First-principles data

At the r²SCAN+D3(BJ) level, a neutral vacancy on the S sublattice (site 3 of 4) in monoclinic ordered PtSSe0.75Te0.25 in Pm, monoclinic (supercell size: 24 atoms, reference: pure elements) shows a defect formation energy of 2.16 eV.
At the r2SCAN level, substitutional Sc in tetragonal Ir in I4/mmm, tetragonal (1 of 36 replaced) shows a density of states within about 0.4 eV of the Fermi level of 0.888 states/eV per atom.
At the HISS level, a neutral vacancy on the Hf sublattice (4-fold site) in orthorhombic Hf5IrGa2 in Fmmm, orthorhombic (supercell of 32 atoms) shows a density of states within about 0.4 eV of the Fermi level of 0.716 states/eV per atom.
At the PBEsol level, an Ir substitutional on Ru in tetragonal NbRuNiAl in I-4m2, tetragonal (1 of 8 replaced) shows a substitution energy of -0.43 eV.
According to SevenNet-l3i5 (machine-learned potential), orthorhombic Y2Cu2Ga in Cmmm, orthorhombic has an energy of formation of -0.41 eV per atom.
At the HSE06 level, the (001) surface of VNbO4 in I41/a (10.1 Å film) shows a largest spin moment on one atom of 1.653 μB.
According to HSE06, a B substitutional on Sn (site 2 of 3) in orthorhombic ordered Sn0.3Ge0.4Si0.3 in Imm2, orthorhombic (1 of 9 replaced) has a substitution energy of 0.93 eV.
At the PBEsol level, a Cu substitutional on Si in D88 Zr5Si3 (1 of 12 replaced) shows a density of states within about 0.4 eV of the Fermi level of 0.599 states/eV per atom.
According to HSE06+D3(BJ), monoclinic ordered Zr0.5Ti0.5SnTe4 in C2/m, monoclinic has a calculated band gap of 0.00 eV.
At the PET-OMat-S (machine-learned potential) level, a Hf substitutional on Zr in tetragonal Zr4FeCo in I422, tetragonal (1 of 16 replaced) shows a substitution energy of -0.06 eV.
According to HISS, the (11-20) surface of YAgS2 in P3m1 (10.0 Å film) has a calculated band gap of 3.61 eV.
At the r2SCAN level, the (110) facet of tetragonal CoNi3Cu2 in P4mm, tetragonal (thickness t = 7.0 Å) shows a density of states within about 0.2 eV of the Fermi level of 0.844 states/eV per atom and a largest spin moment on one atom of 2.092 μB.